| Crystal | Space group | System | Theory | Remark | Result |
|---|---|---|---|---|---|
| RhSi | #198 | V(Si) | r2SCAN + dilute-defect thermodynamics | this method missed its lab check on diffusion in compounds | E_f^eff (300 °C, stoichiometric) 1.14 eV; Arrhenius formation energy at 300 °C in Rh-rich material (0.2 at.% excess Rh) 0.06 eV; Arrhenius formation energy at 300 °C in Si-rich material (0.2 at.% excess Si) 2.27 eV |
| Al3Nb | I4/mmm | Nb vacancy, D022 structure | PBEsol + dilute-defect thermodynamics | the same calculation in r2SCAN missed its lab check on diffusion in compounds | E_f^eff (300 °C, stoichiometric) 1.74 eV; Arrhenius formation energy at 300 °C in Al-rich material (0.2 at.% excess Al) 0.00 eV; Arrhenius formation energy at 300 °C in Nb-rich material (0.2 at.% excess Nb) 3.05 eV |
| Al3Zr | #139 | Zr(Al), site of multiplicity 4 and symmetry mmm., D023 structure | r2SCAN + dilute-defect thermodynamics | not checked against measurements | E_f^eff (300 °C, stoichiometric) 2.83 eV; Arrhenius formation energy at 300 °C in Al-rich material (0.2 at.% excess Al) 4.94 eV; Arrhenius formation energy at 300 °C in Zr-rich material (0.2 at.% excess Zr) 1.19 eV |
| AlCu | #12 | aluminum antisite on the copper site paired with copper interstitial, lowest such form found, cell with β = 125° | r2SCAN + dilute-defect thermodynamics | not checked against measurements | E_f^eff (300 °C, stoichiometric) 0.89 eV; Arrhenius formation energy at 300 °C in Al-rich material (0.2 at.% excess Al) 0.63 eV; Arrhenius formation energy at 300 °C in Cu-rich material (0.2 at.% excess Cu) 1.11 eV |
| AlCu3 | #59 | aluminum antisite on the copper site paired with copper interstitial, lowest such form found, with the a axis shorter than b | r2SCAN + dilute-defect thermodynamics | not checked against measurements | E_f^eff (300 °C, stoichiometric) 3.46 eV; Arrhenius formation energy at 300 °C in Al-rich material (0.2 at.% excess Al) 3.20 eV; Arrhenius formation energy at 300 °C in Cu-rich material (0.2 at.% excess Cu) 3.72 eV |
| Al2Ti | #65 | Ti(i), in an open site, not as a dumbbell, lowest such form found, with the a axis shorter than b | PBEsol + dilute-defect thermodynamics | not checked against measurements | E_f^eff (300 °C, stoichiometric) 4.22 eV; Arrhenius formation energy at 300 °C in Al-rich material (0.2 at.% excess Al) 4.97 eV; Arrhenius formation energy at 300 °C in Ti-rich material (0.2 at.% excess Ti) 3.48 eV |
| Rh2Si | #62 | Rh(i), in an open site, not as a dumbbell, lowest such form found | PBEsol + dilute-defect thermodynamics | not checked against measurements | E_f^eff (300 °C, stoichiometric) 4.32 eV; Arrhenius formation energy at 300 °C in Rh-rich material (0.2 at.% excess Rh) 3.81 eV; Arrhenius formation energy at 300 °C in Si-rich material (0.2 at.% excess Si) 5.19 eV |
| Mo3Al | Pm-3n | Mo on Al's site | r2SCAN + dilute-defect thermodynamics | not checked against measurements | E_f^eff (300 °C, stoichiometric) 1.36 eV; Arrhenius formation energy at 300 °C in Al-rich material (0.2 at.% excess Al) 2.73 eV; Arrhenius formation energy at 300 °C in Mo-rich material (0.2 at.% excess Mo) 0.00 eV |
| Al5W | #182 | W(Al), site of multiplicity 6 and symmetry .2. | RPBE + dilute-defect thermodynamics | not checked against measurements | E_f^eff (300 °C, stoichiometric) 2.00 eV; Arrhenius formation energy at 300 °C in Al-rich material (0.2 at.% excess Al) 3.29 eV; Arrhenius formation energy at 300 °C in W-rich material (0.2 at.% excess W) 0.34 eV |
| Al3Li | #221 | Li(i), Li-Li dumbbell on Li's site, oriented about ⟨001⟩ | RPBE + dilute-defect thermodynamics | not checked against measurements | E_f^eff (300 °C, stoichiometric) 1.97 eV; Arrhenius formation energy at 300 °C in Al-rich material (0.2 at.% excess Al) 2.01 eV; Arrhenius formation energy at 300 °C in Li-rich material (0.2 at.% excess Li) 1.93 eV |
| AlHf | #63 | hafnium antisite on the aluminum site paired with aluminum interstitial, lowest such form found | r2SCAN + dilute-defect thermodynamics | not checked against measurements | E_f^eff (300 °C, stoichiometric) 4.06 eV; Arrhenius formation energy at 300 °C in Al-rich material (0.2 at.% excess Al) 4.73 eV; Arrhenius formation energy at 300 °C in Hf-rich material (0.2 at.% excess Hf) 3.39 eV |
| Hf2Si | #140 | V(Hf) | r2SCAN + dilute-defect thermodynamics | this method missed its lab check on diffusion in compounds | E_f^eff (300 °C, stoichiometric) 4.04 eV; Arrhenius formation energy at 300 °C in Hf-rich material (0.2 at.% excess Hf) 5.35 eV; Arrhenius formation energy at 300 °C in Si-rich material (0.2 at.% excess Si) 3.14 eV |
| Al3Lu | #221 | V(Al) | RPBE + dilute-defect thermodynamics | the same calculation in r2SCAN missed its lab check on diffusion in compounds | E_f^eff (300 °C, stoichiometric) 1.12 eV; Arrhenius formation energy at 300 °C in Al-rich material (0.2 at.% excess Al) 1.46 eV; Arrhenius formation energy at 300 °C in Lu-rich material (0.2 at.% excess Lu) 0.64 eV |
| AlAu | #11 | aluminum antisite on the gold site paired with gold interstitial, lowest such form found, cell with β = 92° | r2SCAN + dilute-defect thermodynamics | not checked against measurements | E_f^eff (300 °C, stoichiometric) 1.98 eV; Arrhenius formation energy at 300 °C in Al-rich material (0.2 at.% excess Al) 1.55 eV; Arrhenius formation energy at 300 °C in Au-rich material (0.2 at.% excess Au) 2.53 eV |
| Ru2Si | Pnma | interstitial Ru, Ru-Ru dumbbell on Ru's site, oriented about ⟨010⟩ | RPBE + dilute-defect thermodynamics | not checked against measurements | E_f^eff (300 °C, stoichiometric) 3.99 eV; Arrhenius formation energy at 300 °C in Ru-rich material (0.2 at.% excess Ru) 3.66 eV; Arrhenius formation energy at 300 °C in Si-rich material (0.2 at.% excess Si) 4.32 eV |
| Os2Al3 | I4/mmm | Al vacancy, site of multiplicity 4 and symmetry 4mm | RPBE + dilute-defect thermodynamics | the same calculation in r2SCAN missed its lab check on diffusion in compounds; uses lower magnetic states in which it wasn't relaxed | E_f^eff (300 °C, stoichiometric) 2.18 eV; Arrhenius formation energy at 300 °C in Al-rich material (0.2 at.% excess Al) 2.69 eV; Arrhenius formation energy at 300 °C in Os-rich material (0.2 at.% excess Os) 1.66 eV |
| PdAl | P213 | Pd vacancy | RPBE + dilute-defect thermodynamics | the same calculation in r2SCAN missed its lab check on diffusion in compounds | E_f^eff (300 °C, stoichiometric) 1.48 eV; Arrhenius formation energy at 300 °C in Al-rich material (0.2 at.% excess Al) 0.77 eV; Arrhenius formation energy at 300 °C in Pd-rich material (0.2 at.% excess Pd) 2.20 eV |
| Al2Au | #225 | V(Al) | RPBE + dilute-defect thermodynamics | the same calculation in r2SCAN missed its lab check on diffusion in compounds | E_f^eff (300 °C, stoichiometric) 1.20 eV; Arrhenius formation energy at 300 °C in Al-rich material (0.2 at.% excess Al) 1.59 eV; Arrhenius formation energy at 300 °C in Au-rich material (0.2 at.% excess Au) 0.82 eV |
| Al3Ti | I4/mmm | Al vacancy, site of multiplicity 4 and symmetry -4m2, D022 structure | RPBE + dilute-defect thermodynamics | the same calculation in r2SCAN missed its lab check on diffusion in compounds | E_f^eff (300 °C, stoichiometric) 2.38 eV; Arrhenius formation energy at 300 °C in Al-rich material (0.2 at.% excess Al) 2.68 eV; Arrhenius formation energy at 300 °C in Ti-rich material (0.2 at.% excess Ti) 2.07 eV |
| Ni3Si | #221 | Ni(i), Ni-Ni dumbbell on Ni's site, oriented about ⟨100⟩ | RPBE + dilute-defect thermodynamics | not checked against measurements; uses lower magnetic states in which it wasn't relaxed | E_f^eff (300 °C, stoichiometric) 3.06 eV; Arrhenius formation energy at 300 °C in Ni-rich material (0.2 at.% excess Ni) 2.80 eV; Arrhenius formation energy at 300 °C in Si-rich material (0.2 at.% excess Si) 3.32 eV |
| IrAl | Pm-3m | Al on Ir's site | PBEsol + dilute-defect thermodynamics | not checked against measurements; pairs of vacancies form at almost no cost in this crystal | E_f^eff (300 °C, stoichiometric) 3.01 eV; Arrhenius formation energy at 300 °C in Al-rich material (0.2 at.% excess Al) 2.79 eV; Arrhenius formation energy at 300 °C in Ir-rich material (0.2 at.% excess Ir) 3.23 eV |
| Al2Ca | #227 | calcium antisite on the aluminum site paired with aluminum interstitial, lowest such form found | RPBE + dilute-defect thermodynamics | not checked against measurements | E_f^eff (300 °C, stoichiometric) 3.84 eV; Arrhenius formation energy at 300 °C in Al-rich material (0.2 at.% excess Al) 4.63 eV; Arrhenius formation energy at 300 °C in Ca-rich material (0.2 at.% excess Ca) 2.71 eV |
| NiSi2 | #225 | Ni(i), in an open site, not as a dumbbell, lowest such form found | r2SCAN + dilute-defect thermodynamics | not checked against measurements; which defect holds an off-stoichiometry is unsure | E_f^eff (300 °C, stoichiometric) 2.89 eV; Arrhenius formation energy at 300 °C in Ni-rich material (0.2 at.% excess Ni) 1.99 eV; Arrhenius formation energy at 300 °C in Si-rich material (0.2 at.% excess Si) 3.48 eV |
| Al3V | #139 | Vac(Al), site of multiplicity 2 and symmetry 4/mmm, D022 structure | r2SCAN + dilute-defect thermodynamics | this method missed its lab check on diffusion in compounds; uses lower magnetic states in which it wasn't relaxed | E_f^eff (300 °C, stoichiometric) 1.96 eV; Arrhenius formation energy at 300 °C in Al-rich material (0.2 at.% excess Al) 2.42 eV; Arrhenius formation energy at 300 °C in V-rich material (0.2 at.% excess V) 1.62 eV |